First-principles data

crystal; symmetry; case; theory; remark; E_surf [J/m^2]
Mo3Ti4Hf; R-3m; (10-17) surface; r2SCAN meta-GGA; -; 2.28
Y5In2O2; Imma; (011) surface; r2SCAN meta-GGA; -; 0.92
Ba4SrO4; I4mm; (116) surface; r2SCAN meta-GGA; -; 0.36
Ag3Li; I4/mmm; (0 0 1) surface; r2SCAN meta-GGA; -; 0.93
Cd3Cs2Te4; Ibam; (1 2 3) surface; r2SCAN+rVV10; -; 0.31
Ga2BeO4; Pnma; (1 2 1) surface; r2SCAN meta-GGA; -; 1.54
Rb2W3O9(SeO3); P63; (10-12) surface; r2SCAN meta-GGA; perhaps lowered by a distortion; 0.47
Zn2SiS2; Cm; (001) surface; r2SCAN meta-GGA; -; 0.84
Mg2Zn3Ga; P63/mmc; (10-12) surface; r2SCAN meta-GGA; -; 0.85
Al12Ga12Os7; Pm-3; (2 1 0) surface; r2SCAN meta-GGA; may be polar; 1.47
PF3; P6_3mc; (11-22) surface; r2SCAN+rVV10; -; 0.12
SnGeO4; Cmmm; (1 0 0) surface; r2SCAN meta-GGA; -; 1.32
In2SbAs; P-4m2; (112) surface; r2SCAN+rVV10; -; 0.58
VCaO2; R-3m; (10-14) surface; r2SCAN meta-GGA; -; 1.03
Sn4AlInNa2; P2_1; (1 0 -1) surface; r2SCAN+rVV10; -; 0.62
Th2NaSi6N11; P4bm; (0 0 1) surface; r2SCAN meta-GGA; may be polar; 1.95
TiMoC2; P63/mmc; (10-12) surface; r2SCAN meta-GGA; -; 2.91
Ag2Mg5Cd3I18; P321; (0001) surface; r2SCAN+rVV10; -; 0.13
double perovskite WNiBa2O6; -; (3 3 1) surface; r2SCAN+U; may be polar; 1.22
Bi3BaO4SeI; C2/m; (1 0 -1) surface; r2SCAN meta-GGA; -; 0.30
ZrPbO3; Pbam; (1 2 0) surface; r2SCAN meta-GGA; -; 0.84
Zn3HgAg2Tl2As4Se12; P1; (1 0 0) surface; r2SCAN meta-GGA; -; 0.32
Bi2AlGa2InSb2; R3m; (0001) surface; r2SCAN meta-GGA; -; 0.50
2H-NbSe2; -; (0001) surface; r2SCAN meta-GGA; -; 0.04